Computed values

According to r2SCAN meta-GGA, the (110) facet of Mg2Y3In (space group P4/mmm) (8.0 Å film) has an average distance from each atom to its closest neighbor of 3.217 Å, a film thickness measured between the outermost atomic centers of 5.485 Å and a shortest interatomic distance d_min of 3.163 Å.
At the PET-MAD-S 1.6 (machine-learned potential) level, BaBe2N2 (space group I4/mcm) shows a volume per atom of 13 Å3/atom.